Computed values

single Cu adatom on graphene under 3% of biaxial tension | r2SCAN+rVV10 | shortest distance to an C atom at the transition state of the lowest-barrier hop: 2.02 Å | transition-state height above the clean surface's topmost atom, for the lowest-barrier hop: 2.09 Å | Bader partial charge at the lowest-barrier hop's transition state: 0.17 e | adatom spin moment magnitude (Hirshfeld) at the lowest-barrier hopping saddle point: 0.70 μB